diamond cubic Si (Fd-3m), Ge on Si's site next to interstitial Si, charge +1, spin 1/2, about Cs symmetry, nucleus: Si with 5 Si at 2.35 to 2.47 Å, 2.41 Å from the atom with the most spin, mean of 2 alike
functional: DD-PBE0 on HSE06 geometries
remark: this charge is never the stable one
site spin magnetisation (Voronoi-cell integration): 0.041 electrons

monoclinic HfO$_2$ (#14), v$_\text{Hf}$, charge -1, spin 1/2, about C1 symmetry, nucleus: Hf with 7 O at 2.02 to 2.26 Å, 3.1 Å from the atom with the most spin
functional: PBEsol on HSE06 geometries
remark: the state is in doubt
site spin magnetisation (Voronoi-cell integration): 0.003 electrons

ordered Hf$_{0.5}$Zr$_{0.5}$O$_2$ (#7), N$_\text{i}$, polar orthorhombic phase, Hf and Zr in alternate (001) planes, charge +2, spin 1/2, about C1 symmetry, nucleus: Hf with 7 O at 2.07 to 2.30 Å, 3.09 Å from the atom with the most spin
functional: PBEsol on HSE06 geometries
site spin magnetisation (Voronoi-cell integration): 0.013 electrons

alpha-quartz SiO$_2$ (#154), As$_\text{Si}$–v$_\text{Si}$ pair, charge 0, spin 1/2, about C1 symmetry, nucleus: Si with 4 O at 1.60 to 1.62 Å, 3.6 Å from the atom with the most spin
functional: HSE
site spin magnetisation (Voronoi-cell integration): 0.000 electrons

zinc blende Si$_{0.5}$Ge$_{0.5}$ (#216), F$_\text{i}$, an ordered alloy, charge 0, spin 1/2, about Cs symmetry, nucleus: Si with 4 Ge at 2.36 to 2.40 Å, 2.36 Å from the atom with the most spin, mean of 3 alike
functional: r2SCAN on HSE06 geometries
remark: this charge is never the stable one
site spin magnetisation (Voronoi-cell integration): 0.048 electrons

β-Si$_3$N$_4$, Fe$_\text{i}$, charge 0, spin 1, about S6 symmetry, nucleus: Si with 4 N at 1.73 to 1.74 Å, 5.76 Å from the atom with the most spin, mean of 6 alike
functional: HSE
site spin magnetisation (Voronoi-cell integration): -0.001 electrons

baddeleyite (ZrO$_2$), F$_\text{O}$–v$_\text{O}$ pair, charge 0, spin 1/2, on the O site with 4 Zr at a mean 2.21 Å and the O site with 3 Zr at a mean 2.09 Å, about C1 symmetry, nucleus: Zr with 6 O at 2.04 to 2.31 Å, 3.33 Å from the atom with the most spin
functional: HSE
site spin magnetisation (Voronoi-cell integration): 0.053 electrons
s-orbital spin population in the atom's PAW sphere: 0.002 electrons
d-orbital spin population in the atom's PAW sphere: 0.031 electrons

4H-SiC, B$_\text{C}$–O$_\text{i}$ pair, 4H polytype, charge 0, spin 1/2, on the hexagonal site of C, about Cs symmetry, nucleus: Si with 1 O at 1.85 Å, 3 C at 1.86 to 1.91 Å and 1 B at 2.09 Å, 2.09 Å from the atom with the most spin
functional: HSE
remark: this charge is never the stable one
site spin magnetisation (Voronoi-cell integration): 0.143 electrons
s-orbital spin population in the atom's PAW sphere: 0.007 electrons
N$_p$↑ − N$_p$↓ in the atom's PAW sphere: 0.047 electrons
d-orbital spin population in the atom's PAW sphere: 0.030 electrons

C (#227), B$_\text{C}$–v$_\text{C}$ pair, charge 0, spin 1/2, about Cs symmetry, nucleus: C with 3 C at 1.50 to 1.51 Å, 2.67 Å from the atom with the most spin
functional: r2SCAN on HSE06 geometries
remark: may be spin-contaminated
site spin magnetisation (Voronoi-cell integration): -0.203 electrons

sinoite (Si$_2$N$_2$O), C$_\text{N}$–H$_\text{i}$ pair, charge -1, spin 1/2, about C1 symmetry, nucleus: Si with 1 O at 1.64 Å, 2 N at 1.73 to 1.74 Å and 1 C at 1.78 Å, 2.44 Å from the atom with the most spin
functional: DD-PBE0 on HSE06 geometries
remark: this charge is never the stable one
site spin magnetisation (Voronoi-cell integration): 0.024 electrons

wurtzite ZnO (P63mc), Cu on Zn's site next to F on O's site, charge +1, spin 1/2, about Cs symmetry, nucleus: Cu with 3 O at 1.87 to 1.90 Å, part of the defect and with the most spin
functional: r2SCAN on HSE06 geometries
site spin magnetisation (Voronoi-cell integration): 0.646 electrons

cassiterite (SnO$_2$), Al$_\text{Sn}$, charge 0, spin 1/2, about C2v symmetry, nucleus: Sn with 6 O at 2.06 to 2.11 Å, 4.8 Å from the atom with the most spin
functional: DD-PBE0 on HSE06 geometries
site spin magnetisation (Voronoi-cell integration): 0.000 electrons